At the GGA-PBEsol level, NbVP in Pnma (r2SCAN structure, axes b < a < c) shows a product ρλ of resistivity and mean free path (constant mean free path, along a) of 9.07 ×10⁻¹⁶ Ω m², a product ρλ of resistivity and mean free path (constant mean free path, along b) of 12.7 ×10⁻¹⁶ Ω m², a product ρλ of resistivity and mean free path (constant mean free path, along c) of 13.9 ×10⁻¹⁶ Ω m² and a product ρλ of resistivity and mean free path (constant mean free path, from the conductivity's mean over directions) of 11.5 ×10⁻¹⁶ Ω m².

According to GGA-PBEsol, ZnBaGe in P6_3/mmc, No. 194 (r2SCAN structure) has a product ρλ of resistivity and mean free path (constant mean free path, along a) of 41.9 ×10⁻¹⁶ Ω m², a product ρλ of resistivity and mean free path (constant mean free path, along c) of 107 ×10⁻¹⁶ Ω m² and a product ρλ of resistivity and mean free path (constant mean free path, from the conductivity's mean over directions) of 52.6 ×10⁻¹⁶ Ω m².